Simulation summary

## amorphous InGaZnO4 (cooled at 3 K/ps), O atom (bonded to 1 In and 2 Ga; 3.15 Å from the defect) at an O vacancy (charge 0; the missing O was bonded to 1 In and 2 Ga; nearest metals Ga at 1.5 Å, Ga at 1.7 Å, In at 2.4 Å, In at 3.2 Å and Ga at 3.6 Å)
r2SCAN results
remark: such values missed their lab check; a learned potential made the glass
quadrupole coupling C_Q of ¹⁷O: 6.18 MHz
field-gradient asymmetry η: 0.15